Calculated properties

interstitial O in a stack of monoclinic HfO2(010) between Mo(110) electrodes (6.2 Å from the electrode's outer plane at interface 1, in the monoclinic HfO2, 9.4×10¹³ per cm²) was studied in HSE06 hybrid DFT (remark: one site in one model; the defect moves or rebonds away from this site), where its number of Bader electrons that the electrode gains from the defect equals -0.81, its length of the O atom's shortest bond, to Hf equals 2.060 Å and its Bader charge of the O atom equals -1.36 e.